crystal, symmetry, case, method, remark, result, experiment
HfMoS5, Pmn2_1, fixed TiMoS5 cell, PBE, -, DOS within ~0.4 eV of EF 0.455 states/eV per atom, -
CsAu3Se2, P-3m1, fixed RbAu3Se2 cell, PBE, -, C33 10.92 GPa; C44 8.41 GPa; ν (Hill average) 0.321; polycrystalline longitudinal sound velocity 1.539 km s⁻¹; transverse sound velocity vt of the polycrystalline aggregate 0.790 km s⁻¹; Debye characteristic temperature from elastic data 82.84 K, -
Sr2NbSnO6, P4/mmm, -, MACE-MPA-0 (machine-learned potential), -, volume per atom 13.8 Å³ per atom, -
InWO3, Pm-3m, initial symmetry R3c, PBEsol, -, volume per atom 12.4 Å³ per atom, -
CrMoO6, P4/mmm, -, PBE, -, lowest optical phonon frequency at Γ (imaginary shown as negative) -508.2 cm-1, -
hexagonal close-packed iridium, -, -2% (0001) biaxial strain, r2SCAN, -, lattice strain perpendicular to the (0001) planes 1.770 %, -
trigonal tellurium, -, -1% (0001) biaxial strain, r2SCAN, -, hole effective mass (harmonic mean over directions) 0.190 m0, unstrained Te (P3121): hole mass = 0.19 m_e
Ga3NPAs, P3m1, -, PBEsol, doubtful: it includes the strain energy of another functional's geometry, formation energy per atom -0.19 eV atom⁻¹, -
ordered Cd0.75Hg0.25Se, Cm, -, PET-OMat-S+D3(BJ) (machine-learned potential), -, volume per atom 28.9 Å³ per atom, -
Fe2LuSi2, I4/mmm, -, PBE, -, DOS within ~0.2 eV of EF 0.981 states/eV per atom, -
Ti3SiO8, Cmmm, fixed Sn3SiO8 cell, SCAN, -, calculated VBM–CBM gap 1.76 eV, -
titanium(IV) oxide, P6_222, +2% (10-10) biaxial strain, PBEsol, -, mean high-frequency relative permittivity 3.681; long-wavelength refractive index n∞ averaged over polarisation directions 1.919, "unstrained TiO2 (phase not stated): refractive index = 2.58; unstrained TiO2 (rutile, P42/mnm): electronic permittivity = 7 (single crystal, direction not clearly stated)"